Simulation summary

compound; symmetry; system; theory; remark; result
Y3Ba2Te4F2; P-3m1, No. 164; -; r²SCAN+rVV10, for the best-conducting or the mean polarisation; -; lowest plasmon energy for the most conductive or the average polarisation 1.81 eV
Ru2TaEr; Fm-3m, No. 225; -; Meep, on r²SCAN; -; "extinction ratio of the wire grid at 365 nm 47.6 dB; wire-grid polarizer transmittance at 365 nm 61 %"
delafossite CuAlO2; R-3m; temperature: 300; r²SCAN; -; "isotopically pure average lattice thermal conductivity at 300 K (r2SCAN, BTE) 63.82 W/(m K); 4-phonon to total scattering rate ratio for heat-carrying modes (phonon BTE, r2SCAN, 300 K) 8.5 %; κ-weighted median phonon MFP (r2SCAN, BTE, 300 K) 86.9 nm"
Al2Ni2O7(2 0 1) surface; C2/m, No. 12; without spin polarization; r²SCAN; -; specific surface energy 1.14 J m⁻²
AlSc2N; P6_3/mmc, No. 194; -; r²SCAN; -; calculated E_gap 0.00 eV
NbBi3O7; C222_1, No. 20; -; HSE; -; "calculated E_g (direct) 3.19 eV; calculated band gap including spin-orbit coupling 2.87 eV; mass density 8.48 g/cm³; formation energy ΔE_cp relative to the most competing phases 22 meV/atom"
Ni2Ag3LiO6; C2/m, No. 12; temperature: 300; derived from AMSET without the carriers' screening of phonons (r²SCAN's bands fitted to HSE06's, with spin-orbit coupling), and from the phonons' Boltzmann equation (r²SCAN+U); -; dimensionless figure of merit at 600 K, optimised over electron concentration, with the phonon thermal conductivity scaled from 300 K 0.13
BaIn2Bi; Cmcm; -; r²SCAN+rVV10; -; magnetic moment per atom 0.00 Bohr magnetons per atom
SnBe2SiP4; P-4m2, No. 115; -; r²SCAN; -; ΔH_f -0.34 eV atom⁻¹
Hf11Zr4C8; P3m1; -; r²SCAN; the magnetic order is undecided; magnetic moment per atom 0.02 Bohr magnetons per atom
SnAlAuTe4; Imma, No. 74; -; r²SCAN+rVV10; "without scattering by electrons; metallic, and in good metals electrons carry most of the heat; the lattice part leaves out scattering by electrons, so may be too high"; "lattice thermal conductivity κ_a at 300 K from r2SCAN BTE calculations 0.69 W/(m K); lattice thermal conductivity along the b axis at 300 K (BTE, r2SCAN) 0.88 W/(m K); phonon thermal conductivity along the c axis at 300 K from r2SCAN Boltzmann transport calculations 0.39 W/(m K); isotopically pure average lattice thermal conductivity at 300 K (r2SCAN, BTE) 0.65 W/(m K); r2SCAN Boltzmann-transport lattice thermal conductivity κ_l along the best-conducting direction at 300 K 0.88 W/(m K)"
fluorite-type Ga2Pt; -; -; r²SCAN; -; "r2SCAN logarithmically averaged phonon energy ħω_log 8.9 meV; defect-free London length λ_L with the r2SCAN functional 30 nm; clean-limit coherence length (r2SCAN) 415 nm; r2SCAN superconducting gap anisotropy on the Fermi surface 20 %; λ⟨ω²⟩ (r2SCAN) 118 meV²; defect-free depairing current density j_dp 27 MA/cm²"
La4GaTe3; P2/c; -; r²SCAN, for the best-conducting or the mean polarisation; above a zero of ε1 at 0.62 eV that is too damped to count; lowest plasmon energy for the most conductive or the average polarisation 10.68 eV
cubic Laves phase LuCo2; Fd-3m; no spin; r²SCAN; -; ΔH_f -0.04 eV atom⁻¹
FeMnAs2; C2/m, No. 12; -; r²SCAN; -; "largest atomic magnetic moment 3.64 μB; saturation magnetization 1.06 T; unsigned degree of spin polarisation at E_F 27 %; energy change from FM to the most stable non-FM ordering 9 meV per magnetic atom"
BaGe2Te2Se3; I4_1/amd, No. 141; -; r²SCAN+rVV10; -; "mass density 5.09 g/cm³; cohesive energy (E_coh) 3.66 eV atom⁻¹"